{"formula": "hydroxylated α-Al2O3(0001) surface with 15.3 bridging OH groups per nm²", "case": "Br atom (in Br5Ta; bonded to Ta; accepting 2 H bonds from O; one of 5 alike) of reacted TaBr5 (turned into Br5HOTa (with OH from the slab, with no bond to the surface)), surface concentration Γ = 0.73 nm⁻²", "xc": "r²SCAN ΔSCF on r²SCAN+rVV10 geometries", "remark": "its lab check passed, but had no case like this; other products may be lower", "E_B(Br 3d5/2) (adsorbate-free surface E_vac = 0, calibrated to one experimental line) [eV]": 73.03}
{"formula": "amorphous InGaO_x (In/Ga = 2/1)", "case": "O atom (bonded to 3 In and 1 Ga; 2.64 Å from the defect) at interstitial H (charge -1; as H on metal; nearest metals In at 1.8 Å, In at 2.0 Å, Ga at 2.7 Å, In at 3.5 Å and In at 3.6 Å)", "xc": "DFT (r2SCAN)", "remark": "such values missed their lab check; a learned potential made the glass; usually not the lowest form at this charge; includes a lasting rearrangement of the glass", "¹⁷O quadrupole coupling constant (C_Q) [MHz]": 1.11, "EFG asymmetry parameter η": 0.81}